{"compound": "Li₂MoOF₅", "space_group": "Cm, #8", "method": "DFT (PBEsol)", "lowest zone-center optical phonon frequency (negative if imaginary) [1/cm]": 162.7}